Computed values

tetragonal Al1 Co6 Ge1 in P4/mmm, neutral Co-site vacancy (V_Co) (site 2 of 3), pure-element reservoirs, 32-atom supercell by SevenNet-0 (machine-learned potential) → ΔE_f 1.4 eV